DFT (r2SCAN) predicts that the (010) AuPd2Ca3 surface (Cmmm) (7.4 Å film) has a mean NN distance of 2.981 Å, a z_max − z_min of the slab's atomic positions of 5.181 Å and a minimum nearest-neighbour distance of 2.879 Å.
DFT (r2SCAN) predicts that the (001) Co2Ir3Ru2 surface (C2/m) (15.6 Å film) has a mean NN distance of 2.546 Å, a z_max − z_min of the slab's atomic positions of 14.02 Å and a minimum nearest-neighbour distance of 2.491 Å.
DFT (PBEsol) gives the (11-20) Ni2Pt2Co surface (R3m) (6.6 Å film) a mean NN distance of 2.414 Å, a z_max − z_min of the slab's atomic positions of 5.349 Å and a minimum nearest-neighbour distance of 2.301 Å.
DFT (r2SCAN) gives the (110) Pd3FeTi4 surface (P4/mmm) (6.0 Å film) a mean NN distance of 2.596 Å, a z_max − z_min of the slab's atomic positions of 4.422 Å and a minimum nearest-neighbour distance of 2.396 Å.